Simulation summary

- CsKGeSeS2 [C2/m]: r²SCAN+rVV10 electron density of states mass 1.2 m_e, effective density of conduction states at 300 K 3.2e+19 per cm³, distance to the next conduction band 0.69 eV, hole mass 2.3 m_e, hole density of states mass 2.6 m_e, effective density of valence states at 300 K 1e+20 per cm³
- ordered AgAlTe0.5Se1.5 [C2]: r²SCAN+rVV10 electron density of states mass 0.16 m_e, effective density of conduction states at 300 K 1.6e+18 per cm³, distance to the next conduction band 0.93 eV, hole mass 0.88 m_e, hole density of states mass 1.1 m_e, effective density of valence states at 300 K 2.7e+19 per cm³
- CsRbPtF6 [P-31c]: r²SCAN electron density of states mass 20 m_e, effective density of conduction states at 300 K 2.3e+21 per cm³, distance to the next conduction band 0.00 eV, hole mass 32 m_e, hole density of states mass 24 m_e, effective density of valence states at 300 K 2.9e+21 per cm³
- KAlMo2O8 [P-3m1]: r²SCAN electron density of states mass 14 m_e, effective density of conduction states at 300 K 1.3e+21 per cm³, distance to the next conduction band 0.00 eV, hole mass 3.0 m_e, hole density of states mass 5.2 m_e, effective density of valence states at 300 K 3e+20 per cm³
- C16H8In2O10 [I4122]: r²SCAN+rVV10 electron density of states mass 10 m_e, effective density of conduction states at 300 K 8.4e+20 per cm³, distance to the next conduction band 0.00 eV, hole density of states mass 16 m_e, effective density of valence states at 300 K 1.7e+21 per cm³, distance to the next valence band 0.00 eV
- C20H34N4O4S2 [P-1]: r²SCAN+rVV10 electron density of states mass 1.9 m_e, effective density of conduction states at 300 K 6.4e+19 per cm³, distance to the next conduction band 0.58 eV, hole mass 13 m_e, hole density of states mass 13 m_e, effective density of valence states at 300 K 1.1e+21 per cm³
- Sr4Cr3O9 [P1]: r²SCAN+U electron density of states mass 16 m_e, effective density of conduction states at 300 K 1.5e+21 per cm³, distance to the next conduction band of its spin 0.05 eV, hole mass 23 m_e, hole density of states mass 7.5 m_e, effective density of valence states at 300 K 5.2e+20 per cm³
- FeLi4O12Te2W [P1]: r²SCAN+U electron density of states mass 1.6 m_e, effective density of conduction states at 300 K 5.1e+19 per cm³, distance to the next conduction band of its spin 0.18 eV, hole mass 5.7 m_e, hole density of states mass 5.7 m_e, effective density of valence states at 300 K 3.5e+20 per cm³
- CaMo2O8Tb [I-4]: r²SCAN+U electron density of states mass 8.4 m_e, effective density of conduction states at 300 K 6.1e+20 per cm³, distance to the next conduction band of its spin 0.02 eV, hole density of states mass 24 m_e, effective density of valence states at 300 K 2.9e+21 per cm³, distance to the next valence band of its spin 2.36 eV
- Cu2La2O2SeTe [P4mm]: r²SCAN electron density of states mass 0.73 m_e, effective density of conduction states at 300 K 1.6e+19 per cm³, distance to the next conduction band 0.21 eV, hole mass 0.67 m_e, hole density of states mass 1.8 m_e, effective density of valence states at 300 K 6.3e+19 per cm³
- C7H5KO5S [P-1]: r²SCAN+rVV10 electron density of states mass 7.0 m_e, effective density of conduction states at 300 K 4.7e+20 per cm³, distance to the next conduction band 0.04 eV, hole mass 7.7 m_e, hole density of states mass 7.8 m_e, effective density of valence states at 300 K 5.5e+20 per cm³
- In2O6ScV [R3]: r²SCAN+U electron density of states mass 0.49 m_e, effective density of conduction states at 300 K 8.6e+18 per cm³, distance to the next conduction band of its spin 0.27 eV, hole mass 7.4 m_e, hole density of states mass 8.6 m_e, effective density of valence states at 300 K 6.4e+20 per cm³
- cadmium silicon diphosphide chalcopyrite: r²SCAN electron density of states mass 0.38 m_e, effective density of conduction states at 300 K 5.8e+18 per cm³, distance to the next conduction band 0.65 eV, hole mass 0.45 m_e, hole density of states mass 0.44 m_e, effective density of valence states at 300 K 7.3e+18 per cm³; vs lab value: hole mass 0.7 m_e (chalcopyrite)
- AlO8RuSr4 [Cmmm]: r²SCAN electron density of states mass 6.0 m_e, effective density of conduction states at 300 K 3.7e+20 per cm³, distance to the next conduction band of its spin 0.01 eV, hole mass 4.7 m_e, hole density of states mass 6.4 m_e, effective density of valence states at 300 K 4.1e+20 per cm³
- BaF8Mo2 [Immm]: r²SCAN+U electron density of states mass 2.6 m_e, effective density of conduction states at 300 K 1.1e+20 per cm³, distance to the next conduction band of its spin 0.08 eV, hole mass 40 m_e, hole density of states mass 15 m_e, effective density of valence states at 300 K 1.5e+21 per cm³
- Ba2N3Nb [Cmce]: r²SCAN electron density of states mass 1.1 m_e, effective density of conduction states at 300 K 2.8e+19 per cm³, distance to the next conduction band 0.18 eV, hole mass 1.6 m_e, hole density of states mass 2.7 m_e, effective density of valence states at 300 K 1.1e+20 per cm³
- potassium octahydridotriborate (KB3H8) [Cmcm]: r²SCAN electron density of states mass 2.3 m_e, effective density of conduction states at 300 K 8.5e+19 per cm³, distance to the next conduction band 0.00 eV, hole mass 2.0 m_e, hole density of states mass 2.2 m_e, effective density of valence states at 300 K 8.3e+19 per cm³
- BiEu2Rb2Sb [P4mm]: r²SCAN+rVV10 electron density of states mass 0.61 m_e, effective density of conduction states at 300 K 1.2e+19 per cm³, distance to the next conduction band of its spin 0.04 eV, distance to the conduction bottom of the other spin 0.17 eV, hole mass 50 m_e, hole density of states mass 39 m_e
- AgF2O2V [P21/m]: r²SCAN electron density of states mass 4.8 m_e, effective density of conduction states at 300 K 2.6e+20 per cm³, distance to the next conduction band 0.00 eV, hole mass 7.3 m_e, hole density of states mass 13 m_e, effective density of valence states at 300 K 1.2e+21 per cm³
- ordered GaSb0.5P0.5 [P-4m2]: r²SCAN+rVV10 electron density of states mass 0.11 m_e, effective density of conduction states at 300 K 9.3e+17 per cm³, distance to the next conduction band 0.58 eV, hole mass 0.26 m_e, hole density of states mass 0.70 m_e, effective density of valence states at 300 K 1.5e+19 per cm³
- ordered CsLi2Sb0.5As0.5 [Pmm2]: r²SCAN+rVV10 electron density of states mass 0.29 m_e, effective density of conduction states at 300 K 3.8e+18 per cm³, distance to the next conduction band 0.44 eV, hole mass 0.51 m_e, hole density of states mass 1.2 m_e, effective density of valence states at 300 K 3.3e+19 per cm³
- BaCl8IrLi2 [P-1]: r²SCAN+rVV10 electron density of states mass 6.0 m_e, effective density of conduction states at 300 K 3.7e+20 per cm³, distance to the next conduction band of its spin 1.90 eV, hole mass 7.3 m_e, hole density of states mass 10 m_e, effective density of valence states at 300 K 7.9e+20 per cm³
- Rb6AmO6 [R-3]: r²SCAN electron density of states mass 10 m_e, effective density of conduction states at 300 K 8e+20 per cm³, distance to the next conduction band of its spin 0.73 eV, distance to the conduction bottom of the other spin 1.36 eV, hole mass 10 m_e, hole density of states mass 8.7 m_e
- Ca2Na3S6U [C2/m]: r²SCAN electron density of states mass 16 m_e, effective density of conduction states at 300 K 1.6e+21 per cm³, distance to the next conduction band of its spin 0.01 eV, hole density of states mass 25 m_e, effective density of valence states at 300 K 3.2e+21 per cm³, distance to the next valence band of its spin 0.63 eV